First-principles data

Li2W2O7 (P-1) was studied in r2SCAN meta-GGA, where its single-crystal elastic constant C24 equals 9.2 GPa, its single-crystal elastic constant C25 equals 4.1 GPa, its single-crystal elastic constant C26 equals 2.1 GPa, its single-crystal elastic constant C34 equals 5.2 GPa, its single-crystal elastic constant C35 equals -5.9 GPa and its single-crystal elastic constant C36 equals -7.9 GPa.
Within r2SCAN meta-GGA, the Ca-Ga-Al compound Ca<sub>3</sub>Ga<sub>3</sub>Al (No. 12) is found to have a single-crystal elastic constant C11 of 78.6 GPa, a single-crystal elastic constant C12 of 39.2 GPa, a single-crystal elastic constant C13 of 26.7 GPa, a single-crystal elastic constant C22 of 72.0 GPa, a single-crystal elastic constant C23 of 25.0 GPa and a single-crystal elastic constant C33 of 91.3 GPa.
Within r2SCAN meta-GGA, YMg2Rh (Cmcm) is found to have a single-crystal elastic constant C44 of 34.1 GPa, a single-crystal elastic constant C55 of 54.3 GPa and a single-crystal elastic constant C66 of 36.8 GPa.
Ba8CoTi3Si8O32 (P4) was studied in r2SCAN+U, where its single-crystal elastic constant C11 equals 214 GPa, its single-crystal elastic constant C12 equals 74.2 GPa, its single-crystal elastic constant C13 equals 49.2 GPa, its single-crystal elastic constant C33 equals 100 GPa, its single-crystal elastic constant C44 equals 27.0 GPa and its single-crystal elastic constant C66 equals 48.7 GPa.
FeLiSiO<sub>4</sub> (No. 7) was studied in r2SCAN+U, where its single-crystal elastic constant C11 equals 104 GPa, its single-crystal elastic constant C12 equals 26.1 GPa, its single-crystal elastic constant C13 equals 35.4 GPa, its single-crystal elastic constant C22 equals 86.2 GPa, its single-crystal elastic constant C23 equals 45.0 GPa and its single-crystal elastic constant C33 equals 226 GPa.
Within r2SCAN meta-GGA, the La-Pd-Cu compound La<sub>4</sub>Pd<sub>3</sub>Cu (No. 25) is found to have a single-crystal elastic constant C44 of 23.3 GPa, a single-crystal elastic constant C55 of 10.5 GPa and a single-crystal elastic constant C66 of 17.3 GPa.
palladium gold fluoride (PdAuF<sub>6</sub>) (No. 2) was studied in r2SCAN meta-GGA, where its single-crystal elastic constant C45 equals -9.1 GPa, its single-crystal elastic constant C46 equals -5.5 GPa and its single-crystal elastic constant C56 equals -8.2 GPa.
Mn<sub>3</sub>ZnCaSi<sub>5</sub>O<sub>15</sub> (No. 2) was studied in r2SCAN+U, where its single-crystal elastic constant C11 equals 196 GPa, its single-crystal elastic constant C12 equals 70.3 GPa, its single-crystal elastic constant C13 equals 65.0 GPa, its single-crystal elastic constant C22 equals 170 GPa, its single-crystal elastic constant C23 equals 76.6 GPa and its single-crystal elastic constant C33 equals 203 GPa.
Ti6C2O2N (C2/m) was studied in r2SCAN meta-GGA, where its single-crystal elastic constant C44 equals 124 GPa, its single-crystal elastic constant C55 equals 142 GPa, its single-crystal elastic constant C66 equals 128 GPa, its single-crystal elastic constant C15 equals -12.4 GPa, its single-crystal elastic constant C25 equals 4.2 GPa and its single-crystal elastic constant C35 equals 1.5 GPa.
K<sub>2</sub>MgC<sub>2</sub>O<sub>6</sub> (No. 166) was studied in r2SCAN meta-GGA, where its single-crystal elastic constant C11 equals 179 GPa, its single-crystal elastic constant C12 equals 55.3 GPa, its single-crystal elastic constant C13 equals 31.8 GPa, its single-crystal elastic constant C33 equals 64.1 GPa, its single-crystal elastic constant C44 equals 9.7 GPa and its single-crystal elastic constant C14 equals 0.8 GPa.
Within r2SCAN+rVV10, C<sub>15</sub>H<sub>11</sub>AgCl<sub>3</sub>N<sub>5</sub>O<sub>3</sub> (No. 2) is found to have a single-crystal elastic constant C24 of 0.1 GPa, a single-crystal elastic constant C25 of -5.9 GPa, a single-crystal elastic constant C26 of 5.8 GPa, a single-crystal elastic constant C34 of 10.2 GPa, a single-crystal elastic constant C35 of -14.4 GPa and a single-crystal elastic constant C36 of -3.6 GPa.
SnIrNiLaP (No. 129) was studied in r2SCAN meta-GGA, where its single-crystal elastic constant C11 equals 236 GPa, its single-crystal elastic constant C12 equals 108 GPa, its single-crystal elastic constant C13 equals 92.5 GPa, its single-crystal elastic constant C33 equals 244 GPa, its single-crystal elastic constant C44 equals 93.3 GPa and its single-crystal elastic constant C66 equals 108 GPa.
the Co-Ni-Ir compound Co<sub>4</sub>Ni<sub>7</sub>Ir (No. 2) was studied in r2SCAN meta-GGA, where its single-crystal elastic constant C44 equals 107 GPa, its single-crystal elastic constant C55 equals 83.7 GPa, its single-crystal elastic constant C66 equals 132 GPa, its single-crystal elastic constant C14 equals -0.2 GPa, its single-crystal elastic constant C15 equals -37.8 GPa and its single-crystal elastic constant C16 equals -2.9 GPa.
the Ta-Al compound Ta<sub>2</sub>Al<sub>3</sub> (No. 12) was studied in r2SCAN meta-GGA, where its single-crystal elastic constant C46 equals -7.0 GPa.
Within r2SCAN meta-GGA, gadolinium yttrium oxide (Gd<sub>11</sub>Y<sub>5</sub>O<sub>24</sub>) (No. 5) is found to have a single-crystal elastic constant C46 of -0.1 GPa.
lanthanum germanide (La<sub>2</sub>Ge) (No. 189) was studied in r2SCAN meta-GGA, where its single-crystal elastic constant C11 equals 76.0 GPa, its single-crystal elastic constant C12 equals 38.3 GPa, its single-crystal elastic constant C13 equals 31.6 GPa, its single-crystal elastic constant C33 equals 76.8 GPa and its single-crystal elastic constant C44 equals 24.2 GPa.
Within r2SCAN meta-GGA, Ba2Cu2ZrS5 (C2/m) is found to have a single-crystal elastic constant C44 of 30.3 GPa, a single-crystal elastic constant C55 of 36.1 GPa, a single-crystal elastic constant C66 of 42.4 GPa, a single-crystal elastic constant C15 of 2.1 GPa, a single-crystal elastic constant C25 of 1.2 GPa and a single-crystal elastic constant C35 of -4.1 GPa.
Na3GaSe3 (P21/c) was studied in r2SCAN+rVV10, where its single-crystal elastic constant C11 equals 41.1 GPa, its single-crystal elastic constant C12 equals 14.1 GPa, its single-crystal elastic constant C13 equals 19.3 GPa, its single-crystal elastic constant C22 equals 40.6 GPa, its single-crystal elastic constant C23 equals 18.9 GPa and its single-crystal elastic constant C33 equals 41.3 GPa.
Within r2SCAN meta-GGA, lanthanum palladium silicide (La<sub>4</sub>PdSi<sub>3</sub>) (No. 25) is found to have a single-crystal elastic constant C44 of 27.0 GPa, a single-crystal elastic constant C55 of 13.7 GPa and a single-crystal elastic constant C66 of 45.8 GPa.
the Pd-Cu compound Pd<sub>7</sub>Cu<sub>2</sub> (No. 12) was studied in r2SCAN meta-GGA, where its single-crystal elastic constant C11 equals 218 GPa, its single-crystal elastic constant C12 equals 165 GPa, its single-crystal elastic constant C13 equals 161 GPa, its single-crystal elastic constant C22 equals 213 GPa, its single-crystal elastic constant C23 equals 158 GPa and its single-crystal elastic constant C33 equals 214 GPa.
Pd4CuAl (C2/m) was studied in r2SCAN meta-GGA, where its single-crystal elastic constant C46 equals 7.9 GPa.
the Hf-Ti-Fe compound HfTiFe (No. 74) was studied in r2SCAN meta-GGA, where its single-crystal elastic constant C11 equals 255 GPa, its single-crystal elastic constant C12 equals 73.7 GPa, its single-crystal elastic constant C13 equals 69.1 GPa, its single-crystal elastic constant C22 equals 192 GPa, its single-crystal elastic constant C23 equals 108 GPa and its single-crystal elastic constant C33 equals 163 GPa.
Within r2SCAN+rVV10, C<sub>4</sub>H<sub>2</sub>Cl<sub>2</sub>N<sub>2</sub> (No. 14) is found to have a single-crystal elastic constant C11 of 23.8 GPa, a single-crystal elastic constant C12 of 12.4 GPa, a single-crystal elastic constant C13 of 8.1 GPa, a single-crystal elastic constant C22 of 27.2 GPa, a single-crystal elastic constant C23 of 4.8 GPa and a single-crystal elastic constant C33 of 16.9 GPa.
Within r2SCAN meta-GGA, Sc2TiCo3 (Cmmm) is found to have a single-crystal elastic constant C44 of 71.5 GPa, a single-crystal elastic constant C55 of 71.7 GPa and a single-crystal elastic constant C66 of 79.7 GPa.
Pd<sub>2</sub>CaSiP (No. 107) was studied in r2SCAN meta-GGA, where its single-crystal elastic constant C11 equals 188 GPa, its single-crystal elastic constant C12 equals 61.3 GPa, its single-crystal elastic constant C13 equals 100 GPa, its single-crystal elastic constant C33 equals 195 GPa, its single-crystal elastic constant C44 equals 58.5 GPa and its single-crystal elastic constant C66 equals 26.6 GPa.
Within r2SCAN+rVV10, the In-Sn-Bi compound In<sub>2</sub>SnBi (No. 59) is found to have a single-crystal elastic constant C11 of 92.0 GPa, a single-crystal elastic constant C12 of 16.7 GPa, a single-crystal elastic constant C13 of 50.3 GPa, a single-crystal elastic constant C22 of 127 GPa, a single-crystal elastic constant C23 of 13.5 GPa and a single-crystal elastic constant C33 of 84.0 GPa.
C2H7O2N3 (P-1) was studied in r2SCAN+rVV10, where its single-crystal elastic constant C24 equals -6.9 GPa, its single-crystal elastic constant C25 equals 2.5 GPa, its single-crystal elastic constant C26 equals 14.8 GPa, its single-crystal elastic constant C34 equals -3.9 GPa, its single-crystal elastic constant C35 equals 2.1 GPa and its single-crystal elastic constant C36 equals -3.2 GPa.
Within r2SCAN+rVV10, HgC<sub>4</sub>N<sub>3</sub>H<sub>5</sub>Cl<sub>2</sub> (No. 11) is found to have a single-crystal elastic constant C46 of -3.3 GPa.
Y<sub>4</sub>GeAsTe<sub>2</sub> (No. 10) was studied in r2SCAN+rVV10, where its single-crystal elastic constant C11 equals 133 GPa, its single-crystal elastic constant C12 equals 35.0 GPa, its single-crystal elastic constant C13 equals 47.7 GPa, its single-crystal elastic constant C22 equals 132 GPa, its single-crystal elastic constant C23 equals 47.8 GPa and its single-crystal elastic constant C33 equals 115 GPa.
alpha-CsCl (Pm-3m) was studied in r2SCAN+rVV10, where its single-crystal elastic constant C11 equals 40.5 GPa, its single-crystal elastic constant C12 equals 11.6 GPa and its single-crystal elastic constant C44 equals 12.0 GPa. In the lab, CsCl (Pm-3m) shows a C11 of 36.6 GPa (cubic, single crystal, 298 K), a C12 of 8.82 GPa (CsCl type, single crystal, 298 K) and a C44 of 8 GPa (CsCl structure, single crystal, 298 K, adiabatic, ultrasonic).
the Ag-Au-Zn compound Ag<sub>5</sub>Au<sub>5</sub>Zn<sub>2</sub> (No. 12) was studied in r2SCAN meta-GGA, where its single-crystal elastic constant C11 equals 144 GPa, its single-crystal elastic constant C12 equals 102 GPa, its single-crystal elastic constant C13 equals 117 GPa, its single-crystal elastic constant C22 equals 142 GPa, its single-crystal elastic constant C23 equals 116 GPa and its single-crystal elastic constant C33 equals 135 GPa.
the Ag-Zn-Al compound Ag<sub>3</sub>Zn<sub>4</sub>Al<sub>2</sub> (No. 12) was studied in r2SCAN meta-GGA, where its single-crystal elastic constant C11 equals 145 GPa, its single-crystal elastic constant C12 equals 83.8 GPa, its single-crystal elastic constant C13 equals 63.0 GPa, its single-crystal elastic constant C22 equals 116 GPa, its single-crystal elastic constant C23 equals 92.1 GPa and its single-crystal elastic constant C33 equals 141 GPa.